Simulation summary

r2SCAN+rVV10//rev-vdW-DF2 gives Si$_2$H$_6$* + F* → SiH$_3$SiH$_2$* + HF* on the Si-terminated (10$\bar{1}$1) surface of hexagonal MoSi$_2$ (remark: the same calculation in rev-vdW-DF2 missed its lab check) an activation barrier from the separately adsorbed reactants of 1.62 eV.
HSE06 predicts that wurtzite Ga$_{0.75}$Sc$_{0.25}$N alloyed with Lu at 16.7% of the cation sites (fully relaxed, single Ga$_{28}$Sc$_{12}$Lu$_8$N$_{48}$ SQS) (remark: not checked against measurements) has a longitudinal sound speed along c at open circuit of 6.09 km/s.